r2SCAN+rVV10 run on BaLaAuSe2S (Cmcm) finished: elastic constant (C44) = 24.0 GPa, elastic constant (C55) = 27.6 GPa, elastic constant (C66) = 36.9 GPa